Computed values

compound, symmetry, case, functional, remark, ²⁹Si isotropic hyperfine coupling constant [MHz], ²⁹Si anisotropic hyperfine parameter b (with A∥ = a + 2b) [MHz]
β-N4Si3, P63/m, "(C(Si)–H(i)) defect complex, charge 0, spin 1/2, about Cs symmetry, nucleus: Si with 4 N at 1.72 to 1.77 Å, 2.79 Å from the atom with the most spin, mean of 2 alike", r²SCAN on HSE06 geometries, this charge is never the stable one; the isotropic part lacks core polarization, -2.80, -1.14
diamond cubic Si, Fd-3m, "interstitial Mn, charge +2, spin 5/2, about Td symmetry, nucleus: Si with 4 Si at 2.36 to 2.43 Å and 1 Mn at 2.77 Å, 2.77 Å from the atom with the most spin, mean of 6 alike", hybrid DFT (HSE06), the isotropic part lacks core polarization, -3.69, -1.10
4H-CSi, -, "(F(C)–N(C)) defect complex, 4H polytype, charge +1, spin 1/2, on the hexagonal site of C and the quasi-cubic site of C, about C1 symmetry, nucleus: Si with 3 C at 1.87 to 1.98 Å, 3.21 Å from the atom with the most spin", PBEsol on HSE06 geometries, "this charge is never the stable one; rough, as it's sensitive to the k-mesh; the isotropic part lacks core polarization", -121, -9.64
alpha-quartz SiO2, P3221, "Al on Si's site, charge +1, spin 1, about C2 symmetry, nucleus: Si with 4 O at 1.60 to 1.61 Å, 3.73 Å from the atom with the most spin, mean of 2 alike", hybrid DFT (HSE06), "HSE06, which gave the structure, may spread the hole too far; the isotropic part lacks core polarization", 1.94, -0.27